First-principles data

[r²SCAN on r²SCAN+rVV10 geometries] bare Rh(111) surface, surface Rh atom (bonded to 9 Rh, and to O of the adsorbate; 0.1 Å above the adsorbate-free surface's top heavy atom) beside reacted MoOCl4 (split into Cl2MoO (on Rh) and 2 × Cl (on Rh)), coverage 1.01 × 10¹⁴ cm⁻² (remark: other products may be lower): Bader charge of Rh (ground state) = 0.10 e, Bader charge of Rh (with the core hole, counting its charge) = -0.03 e